Computed values

Calculations on orthorhombic PbRb₂F₆ (Cmcm) with DD-r2SCANH with spin-orbit coupling yield a calculated bandgap energy of 7.24 eV.
Calculations on cubic TaAu₃S₄ (P4̄3m) with HSE06 yield a calculated bandgap energy of 1.32 eV.
Calculations on hexagonal Be₄RuGd (P6̄m2) with r²SCAN yield a calculated bandgap energy of 0.00 eV.
With HSE06, we obtain for MgPtTe2Br2 (P3m1) a calculated bandgap energy of 0.95 eV.
With HSE06, we obtain for orthorhombic SnMn₃Rb₂As₄ (C222) a calculated bandgap energy of 0.74 eV.
Calculations on monoclinic TaLaRa₂O₆ (C2/m) with r²SCAN yield a calculated bandgap energy of 4.03 eV.
Calculations on orthorhombic AcPrN₂ (Pna2₁) with HSE06 (remark: 4f levels left out) yield a calculated bandgap energy of 1.71 eV.
Calculations on rhombohedral PbCsI₃ (R3̄) with HSE06 yield a calculated bandgap energy of 3.75 eV.
With r²SCAN, we obtain for antiperovskite AlSm₃C (remark: 4f levels left out) a calculated bandgap energy of 0.00 eV.
Calculations on LiAgPS3 (P-31m) with HSE06 yield a calculated bandgap energy of 2.24 eV.
With HSE06, we obtain for TlBaBiSnTe5 (P3m1) a calculated bandgap energy of 0.00 eV.
With DD-r2SCANH, we obtain for alpha-AlPO₄ a calculated bandgap energy of 10.52 eV. As measured, AlPO4 (phase not stated) has an optical gap of 8.1 eV.
Calculations on MnOsAl (P-1) with r²SCAN yield a calculated bandgap energy of 0.00 eV.
With HSE06, we obtain for tetragonal CuSr₂O₂F₂ (I4/mmm) a calculated bandgap energy of 2.23 eV.
Calculations on monoclinic CoFeSc₄Si₄ (Cm) with r²SCAN yield a calculated bandgap energy of 0.00 eV.
Calculations on rhombohedral Cd₂Ba₃O₃S₂ (R3m) (start: r²SCAN) with GW (G₀W₀@r2SCAN) yield a calculated bandgap energy of 3.39 eV.